Au₂ScBO₄ (space group No. 82) (keeping the Ag₂ScBO₄ lattice) was studied in r2SCAN meta-GGA, where its density of states within about 0.2 eV of the Fermi level equals 0.208 states/eV per atom.

Sc3Cu2Zn (space group P4/mmm) (-1% uniaxial strain along [110]) was studied in rMS-RPBEl, where its density of states within about 0.2 eV of the Fermi level equals 0.660 states/eV per atom, its energy relative to the unstrained cell equals 0.921 meV/atom and its uniaxial stress, positive in tension equals -1.248 GPa.

Within DFT-LDA, Si₂CGe (space group No. 42) ([001] axis strained uniaxially by -2.4%) is found to have a density of states within about 0.2 eV of the Fermi level of 0.051 states/eV per atom, an energy relative to the unstrained cell of 4.912 meV/atom and a uniaxial stress, positive in tension of -4.017 GPa.

Sc5Co4Pt (space group P4/mmm) was studied in r²SCAN+rVV10, where its density of states within about 0.2 eV of the Fermi level equals 0.375 states/eV per atom, its spin polarisation near the Fermi level equals 32.89 % and its largest spin moment on one atom equals 1.183 μB.